First-principles data

We ran r2SCAN meta-GGA on cubic GaAuAgMg (space group F-43m) and found that its ΔEf is -0.27 eV/atom. We ran r2SCAN meta-GGA on Hf6CoCu (space group I4/mmm) and found that its 5d-projected local density of states at the Fermi level per eV per hafnium atom is 0.63, its 3d-projected local density of states at the Fermi level per eV per cobalt atom is 0.18 and its 3d-projected local density of states at the Fermi level per eV per copper atom is 0.058. We ran r²SCAN+U on tetragonal TaTiO4 (space group I4_1md) and found that its Curie-Weiss temperature θCW is 10 K. When tetragonal Sc2P (space group P4/nmm) is calculated with r2SCAN meta-GGA, the net magnetization is 0.10 μ_B/atom.